DFT results

| crystal | case | functional | remark | reaction energy for filling the oxygen vacancy with ½N₂ (charge state 0 → -1, Fermi level at the CBM, negative if favorable) [eV] | reaction energy for filling the oxygen vacancy with ½N₂ (charge state +2 → -1, Fermi level at the CBM, negative if favorable) [eV] |
|---|---|---|---|---|---|
| N on O's site in amorphous In-Zn oxide (In:Zn = 1:2) | mean over sites | HISS | a learned potential made the glass; not checked against measurements, and a related check on crystals missed | 0.51 | 0.09 |